First-principles data

r2SCAN gives Sr2Rh3PdGa4 (space group P-4m2) a 4d-projected local density of states at the Fermi level per eV per strontium atom of 0.29, a 4d-projected local density of states at the Fermi level per eV per rhodium atom of 0.38, a 4d-projected local density of states at the Fermi level per eV per palladium atom of 0.10, a 4s-projected local density of states at the Fermi level per eV per gallium atom of 0.057 and a 4p-projected local density of states at the Fermi level per eV per gallium atom of 0.38.
r2SCAN predicts that Os3Be17 (space group Im-3) has a 5d-projected local density of states at the Fermi level per eV per osmium atom of 0.36.